Cs4Pd3Pt2 (P63/mmc); r2SCAN meta-GGA; density 6.85 g/cc; energy of cohesion 2.83 eV atom⁻¹; N(E$_F$) 1.15 per eV per atom